First-principles data

* thermal ALD cycle Rh(CH2CHCH2)(CO)2/purge/HI/purge/H2/purge for Rh growth on Rh(111), doses: 10 Pa for 2 s then 100 Pa for 10 s then 100 Pa for 10 s, with 5 s purges: a mean-field microkinetic model on rev-vdW-DF2 (worse than guessing on published processes) (remark: this model missed its lab check; the model has no sink for the precursor's carbon, so any that stays limits growth; no sign that the precursor is stable; the precursor may go on decomposing, so the real window may end far lower; the film may be impure; by-products leave only because the model's crowding weakens their binding; the window has gaps) maximum deposition temperature within the ALD window, scanned from 50 to 400 °C 250 °C
* thermal ALD cycle Ru3(CO)12/purge/O2/purge/CH3OH/purge for Ru growth on Ru(0001), doses: 10 Pa for 2 s then 100 Pa for 10 s then 100 Pa for 10 s, with 5 s purges: a mean-field microkinetic model on r2SCAN+rVV10//rev-vdW-DF2 (worse than guessing on published processes) (remark: this model missed its lab check; the model has no sink for the precursor's carbon, so any that stays limits growth; no sign that the precursor is stable) maximum deposition temperature within the ALD window, scanned from 50 to 400 °C 100 °C
* Ir-on-Ir(111) thermal ALD recipe (pulse 1: Ir(MeCp)(1,5-cyclooctadiene), pulse 2: CH3CH2I, pulse 3: H2), doses: 10 Pa for 2 s then 100 Pa for 10 s then 100 Pa for 10 s, with 5 s purges, cod: 1,5-cyclooctadiene: a mean-field microkinetic model on r2SCAN+rVV10//rev-vdW-DF2 (worse than guessing on published processes) (remark: this model missed its lab check; the model has no sink for the precursor's carbon, so any that stays limits growth; no sign that the precursor is stable) maximum deposition temperature within the ALD window, scanned from 50 to 400 °C 400 °C